First-principles data

* Zr-Au-Ga compound Zr₂AuGa₃ [Fmmm, no. 69]: r2SCAN meta-GGA formation energy -0.6 eV per atom